formula; symmetry; case; theory; remark; result
orthorhombic Al₁₀Ge₂O₁₉; Cmc2₁, No. 36; -; DFT-r2SCAN; -; "CB to CB+1 separation ΔE at the CBM k-point 1.52 eV; minimum VB1–VB2 splitting over states near the VBM 0.00 eV; hole effective mass in the lightest direction 4.76 m₀; magnitude of the exchange splitting of the valence band edge 0.00 eV; energy separation between the highest and second-highest valence bands at the VBM k-point 0.17 eV"
Pd4As3Se5; R3; neutral Se vacancy; DFT-r2SCAN; -; change in net magnetic moment per vacancy 0.00 μ_B
tetragonal Pt₈In; I4/mmm, No. 139; -; DFT-r2SCAN; -; "density 19.73 g/cm^3; decomposition energy (negative if stable) -1 meV atom⁻¹; crystal binding energy relative to isolated atoms 5.48 eV atom⁻¹; total DOS at the Fermi energy 1.05 per eV per atom"
cubic Ni₂ZnGa; Fm3̄m, No. 225; -; DFT-r2SCAN; -; E_f -0.33 eV atom⁻¹
tetragonal Mg₅Zr₃; P4/mmm, No. 123; -; DFT-r2SCAN; -; E_f 0.00 eV atom⁻¹
ScCuAl; Imma; -; DFT-r2SCAN; -; atomic volume 16.2 Å^3/atom
orthorhombic CdBeTe₂; Pna2₁, No. 33; Ag-for-Cd substitution; r2SCAN+rVV10, against HSE06's band edges; -; "defect acceptor level above the valence band edge 0.39 eV; ionization energy of the deepest defect level, measured from the nearer band edge 0.39 eV"
monoclinic TiW₂O₈; C2/c, No. 15; -; QSGW with the vertex; -; "QP energy gap at the vertex-corrected QSGW level 4.71 eV; smallest direct gap in vertex-corrected quasiparticle self-consistent GW 4.71 eV"
MnPd8Te2; C2/m; -; DFT-r2SCAN; -; "density 10.68 g/cm^3; decomposition energy (negative if stable) 46 meV atom⁻¹; crystal binding energy relative to isolated atoms 3.98 eV atom⁻¹; total DOS at the Fermi energy 0.46 per eV per atom"
Ag16Cu8NiO4(PO4)7; P1; -; DFT-r2SCAN; the magnetic order is undecided; magnetization M 0.08 μB per atom
monoclinic Rb₄In₂S₅; C2, No. 5; -; DFT-r2SCAN; -; E_f -1.14 eV atom⁻¹
Lu2O2S; P-3m1; (01-11) surface; band alignment in G0W0 (on r2SCAN's bands); -; "ionisation energy of the most stable surface (G₀W₀) 6.83 eV; G0W0 electron affinity 2.04 eV"